An O atom (bonded to 1 In and 2 Ga at 1.85 to 2.24 Å) in reduced-density amorphous InGaZnO$_{4}$ (ρ = 4.75 g cm⁻³) (defect-free, melt-quenched sample 2) was studied in r²SCAN with semicore states (remark: such values missed their lab check; a learned potential made the glass), where its nuclear quadrupole coupling constant C_Q of ¹⁷O equals -4.93 MHz. An O atom (bonded to 2 In, 1 Ga and 1 Zn at 1.88 to 2.36 Å) in amorphous oxide with a metal composition of In:Ga:Zn = 1:1:4 (defect-free, melt-quenched sample 4) was studied in LAK on r²SCAN geometries (remark: such values missed their lab check; a learned potential made the glass), where its nuclear quadrupole coupling constant C_Q of ¹⁷O equals 1.71 MHz. Within r²SCAN, an O atom (bonded to 2 Ga; 3.84 Å from the defect) at interstitial H (charge +1; as a hydroxyl; nearest metals Zn at 2.5 Å, Zn at 2.7 Å, Zn at 2.8 Å, Ga at 2.8 Å and Ga at 3.1 Å) in gallium zinc oxide (amorphous, 1 Ga per 2 Zn) (remark: such values missed their lab check; a learned potential made the glass; includes a lasting rearrangement of the glass; the sign means little, as η is near 1) is found to have a nuclear quadrupole coupling constant C_Q of ¹⁷O of -4.70 MHz and a quadrupole asymmetry parameter η of 0.91. An O atom (bonded to 2 In and 2 Zn at 1.96 to 2.19 Å) in amorphous oxide with a metal composition of In:Ga:Zn = 1:2:1 (defect-free, melt-quenched sample 3) was studied in r²SCAN with semicore states (remark: such values missed their lab check; a learned potential made the glass; the sign means little, as η is near 1), where its nuclear quadrupole coupling constant C_Q of ¹⁷O equals 1.42 MHz.